* solid Bi(C7H14NS2)3 (C7H14NS2 has SMILES CCCCN(CC)C(=S)[S-]), crystal of discrete molecules packed in P-1, 2 f.u. in the primitive cell: r²SCAN+rVV10//rev-vdW-DF2 (remark: the same calculation in rev-vdW-DF2 missed its lab check on differences between like compounds) sublimation enthalpy at 298 K 257.9 kJ/mol
* CH3CH2O on the (0001) face of ruthenium precovered by N,N′-dimethylacetamidinate at 3.1 per nm², 1.59 nm² cell, Me-amd: N,N'-dimethylacetamidinate: optB88-vdW//rev-vdW-DF2 (remark: the same calculation in rev-vdW-DF2 missed its lab check on clean surfaces) formation energy (against CH4(g), H2O(g) and H2(g)) 1.39 eV
* α-quartz SiO2 in No. 154, (S_O + C_O) complex, charge +1, spin 1/2, about C1 symmetry, nucleus: S with 1 C at 1.76 Å and 2 Si at 2.18 to 2.27 Å, part of the defect, 1.76 Å from the atom with the most spin: DD-PBE0 on HSE06 geometries net spin on the atom (in its Voronoi cell) 0.082 electrons
* Ta(CH3)(NH)Cl2* → Ta(NH)Cl2* + CH3* on the N-terminated ε-TaN(10-11) surface: RPBE//rev-vdW-DF2 (remark: the barrier may be far too high, as the path may not begin at the reactant's lowest pose; DFT didn't follow the whole path) activation barrier from the adsorbed reactant 0.88 eV
* CoAl in Pm-3m, randomly placed Al atoms on Co sites, 6.1 per 100 lattice sites, or 12% of the Co sites, begun with parallel moments, atoms at rest, averaged over directions: r²SCAN + Kubo-Greenwood on PBEsol geometries (remark: this functional tends to overestimate metals' moments) residual resistivity of one spin channel alone (spin parallel to the starting moments) 83 μΩ cm, residual resistivity of one spin channel alone (spin antiparallel to the starting moments) 260 μΩ cm
* polar orthorhombic HfO2 in No. 29, W_Hf center, N↑ − N↓ equivalent to 1 μB at q = -3 and 0 μB at q = -4: DD-r²SCAN mass-weighted displacement ΔQ between the charge states (-3/-4) 7.78 amu^½ Å, largest displacement of an atom between the charge states (-3/-4) 0.48 Å
* Ruddlesden-Popper phase Sr4Ti3O10 with 2 La-for-Sr and 2 Na-for-Sr substitutions per 2 formula units, lowest arrangement found, stress-free, space group Pc, the ideal Ruddlesden-Popper cell's axes a ≤ b: DFT-PBEsol (remark: the same calculation in PBEsol on the r2SCAN+rVV10 structure missed its lab check; the Ruddlesden-Popper cell can't hold tilts that may lower it; its symmetry isn't settled) optical permittivity along a 5.56, optical permittivity along b 5.56, optical permittivity along c 5.01
* the reaction SiH3N(CH3)2* → SiH2N(CH3)2* + H* on Si-terminated C54-TiSi2(111) precovered with 10.3 Cl per nm², 1.36 nm² cell: rev-vdW-DF2 (remark: the layer has a lower arrangement that the search missed; the surface itself rearranges; counts from the reactant's rearranged layer; the top may be too high, as its layer is in a higher form than the reactant's; may include a further rebuilding of the surface) Si-H distance in the transition state (breaking bond) 2.23 Å, magnitude of the transition state's imaginary frequency (rigid slab) 776 cm-1, net Bader charge on the adsorbate in the transition state -0.12 e, zero-point correction to the forward barrier -0.04 eV